Calculated properties

1. Ge₂Si₅C₅ (P3m1, trigonal): rev-vdW-DF2 DOS within ~0.4 eV of EF 0.193 states/eV per atom
2. hafnium titanium niobium nitride (HfTiNbN₃) (P3̄m1, trigonal), +3% uniaxial strain along [0001]: TPSS DOS within ~0.4 eV of EF 0.401 states/eV per atom
3. Cr-Fe-Pt-Ni compound CrFePtNi (Pmm2, orthorhombic), +0.75% biaxial strain in the (100) plane: PBEsol DOS within ~0.4 eV of EF 0.970 states/eV per atom, highest spin magnetic moment among all atomic sites 2.492 μB, strain energy per atom 2.021 meV/atom, average of the two in-plane principal stresses (tension taken as positive) 3.485 GPa
4. ordered Hf₀.₂₅Zr₀.₅Ti₀.₂₅N (Cccm, orthorhombic): BLYP DOS within ~0.4 eV of EF 0.398 states/eV per atom, energy relative to the I4/mmm ordering -5.148 meV/atom
5. ScBN₂ (Pmm2, orthorhombic), on the lattice of AlBN2: rev-vdW-DF2 DOS within ~0.4 eV of EF 0.116 states/eV per atom
6. Bi₈Se₃P (P3m1, trigonal): PBE+D3(BJ) DOS within ~0.4 eV of EF 0.513 states/eV per atom
7. Y-Co-Zn-Pb compound Y₂CoZn₄Pb₄ (Pmm2, orthorhombic): LAK DOS within ~0.4 eV of EF 0.447 states/eV per atom
8. Au₃Bi₂PS₆ (P3̄m1, trigonal): PBE+D3(BJ) (remark: doubtful) DOS within ~0.4 eV of EF 0.253 states/eV per atom
9. Hf-Cd compound HfCd₂ (P6₃/mmc, hexagonal), +2% biaxial strain in the (0001) plane: PBEsol DOS within ~0.4 eV of EF 0.959 states/eV per atom, strain energy per atom 8.889 meV/atom, average of the two in-plane principal stresses (tension taken as positive) 3.394 GPa
10. PtNi3PbSi (P3m1), on the lattice of PtNi3GeSi: vdW-DF2 DOS within ~0.4 eV of EF 0.475 states/eV per atom
11. TaNbC (P3m1), -3% uniaxial strain along [0001]: PW91 DOS within ~0.4 eV of EF 0.415 states/eV per atom
12. platinum silicide (Pt₃Si₇) (Im3̄m, cubic): PBEsol DOS within ~0.4 eV of EF 0.300 states/eV per atom
13. RuCo3Si8 (Cmmm), at 2.5 GPa: PBE DOS within ~0.4 eV of EF 0.409 states/eV per atom
14. hafnium molybdenum titanium oxide (HfMoTi₂O₈) (C2/m, monoclinic): WC DOS within ~0.4 eV of EF 0.320 states/eV per atom, spin polarisation in the vicinity of the Fermi level 57.84 %, highest spin magnetic moment among all atomic sites 1.232 μB
15. Nb₄C₃Al MAX phase: revPBE DOS within ~0.4 eV of EF 0.284 states/eV per atom
16. platinum palladium nickel silicide (PtPd₂NiSi₄) (Pm, monoclinic): LDA DOS within ~0.4 eV of EF 0.282 states/eV per atom